First-principles data

PBE+U gives MnCu2Hf2F14 [P1] a computed band gap on the k-point mesh, which may exceed the true gap (0 if below 0.1 eV) of 0.00 eV.

PBE+U predicts that FeGaAlO4 [Imma] has a computed band gap on the k-point mesh, which may exceed the true gap (0 if below 0.1 eV) of 1.71 eV.

r²SCAN gives NaCu2NiF7 [C2/c] a computed band gap on the k-point mesh, which may exceed the true gap (0 if below 0.1 eV) of 1.01 eV.

r²SCAN gives Li3Co4NbO8 [C2/m] a computed band gap on the k-point mesh, which may exceed the true gap (0 if below 0.1 eV) of 1.25 eV.

PBE+U gives Rb3CrO3 [P213] a computed band gap on the k-point mesh, which may exceed the true gap (0 if below 0.1 eV) of 1.06 eV.

r²SCAN gives FeReVO6 [P42nm] a computed band gap on the k-point mesh, which may exceed the true gap (0 if below 0.1 eV) of 0.00 eV.

r²SCAN predicts that Na4FeNi3O8 [C2/m] has a computed band gap on the k-point mesh, which may exceed the true gap (0 if below 0.1 eV) of 0.00 eV.

r²SCAN gives In3Mn2CoO9 [Cmc21] a computed band gap on the k-point mesh, which may exceed the true gap (0 if below 0.1 eV) of 0.58 eV.

r²SCAN gives Ca2MnOsO6 [I4/m] a computed band gap on the k-point mesh, which may exceed the true gap (0 if below 0.1 eV) of 0.00 eV.

r²SCAN gives FeZnS3O8 [C2] a computed band gap on the k-point mesh, which may exceed the true gap (0 if below 0.1 eV) of 0.83 eV.

PBE+U predicts that Eu4CaO5 [I4/m] has a computed band gap on the k-point mesh, which may exceed the true gap (0 if below 0.1 eV) of 0.44 eV.

PBE+U predicts that BaEuSi4 [Pnma] has a computed band gap on the k-point mesh, which may exceed the true gap (0 if below 0.1 eV) of 0.63 eV.

PBE+U predicts that Bi3Mn2FeO9 [C2/m] has a computed band gap on the k-point mesh, which may exceed the true gap (0 if below 0.1 eV) of 0.00 eV.

PBE+U predicts that Eu2In2O2S3 [C2/m] has a computed band gap on the k-point mesh, which may exceed the true gap (0 if below 0.1 eV) of 0.00 eV.

PBE+U predicts that NaTiNi2F10 [Fdd2] has a computed band gap on the k-point mesh, which may exceed the true gap (0 if below 0.1 eV) of 0.00 eV.

PBE predicts that LuVB4 [Pbam] has a computed band gap on the k-point mesh, which may exceed the true gap (0 if below 0.1 eV) of 0.00 eV.

r²SCAN predicts that K2B2VO6 [R-3m] has a computed band gap on the k-point mesh, which may exceed the true gap (0 if below 0.1 eV) of 0.64 eV.

PBE+U gives K2Fe2V4O13 [C2/m] a computed band gap on the k-point mesh, which may exceed the true gap (0 if below 0.1 eV) of 0.86 eV.

PBE predicts that Dy2MnCu6Zn3 [P2/m] (remark: 4f levels left out) has a computed band gap on the k-point mesh, which may exceed the true gap (0 if below 0.1 eV) of 0.00 eV.

PBE+U gives Eu2CoB10 [Pbam] a computed band gap on the k-point mesh, which may exceed the true gap (0 if below 0.1 eV) of 0.00 eV.

PBE gives Fe3NiAsP [Pmc21] a computed band gap on the k-point mesh, which may exceed the true gap (0 if below 0.1 eV) of 0.00 eV.

PBE+U predicts that GdPtPdAs2 [P4/nmm] has a computed band gap on the k-point mesh, which may exceed the true gap (0 if below 0.1 eV) of 0.00 eV.

r²SCAN gives PbVCrO4 [Pnma] a computed band gap on the k-point mesh, which may exceed the true gap (0 if below 0.1 eV) of 0.34 eV.

r²SCAN predicts that BaYMn2O6 [C2/m] has a computed band gap on the k-point mesh, which may exceed the true gap (0 if below 0.1 eV) of 0.00 eV.